{"compound": "Mn2CoPd", "space_group": "P4/mmm", "method": "PET-OMat-S (machine-learned potential)", "formation energy [eV/atom]": -0.10}
{"compound": "WSSe", "space_group": "P-6m2", "system": "P-6m2 order with 35% unlike pairs", "method": "PBE+D3(BJ)", "formation energy [eV/atom]": -0.74}
{"compound": "CdZn4S5", "space_group": "I-4m2, #119", "method": "MACE-MPA-0 (machine-learned potential)", "formation energy [eV/atom]": -0.77}
{"compound": "Na6Cl5Br", "space_group": "Cmmm, #65", "method": "rev-vdW-DF2", "formation energy [eV/atom]": -1.99}